Simulation summary

clean Co(0001), surface Co atom (bonded to 9 Co, and to C and Mo of the adsorbate; 0.1 Å above the adsorbate-free surface's top heavy atom; one of 3 alike) beside the adsorbed product of the step Mo(CO)6 → Mo(CO)5* + CO*, surface concentration Γ = 1.19 nm⁻² by PBEsol ΔSCF on r2SCAN+rVV10 geometries (remark: its lab check passed, but had no case like this; its calibration, in a metal, may not carry over; the product may have lower forms; about the mean of a spin-split line) => core-level Co 2p3/2 binding energy (from the Fermi level, calibrated to one measured line) 778.23 eV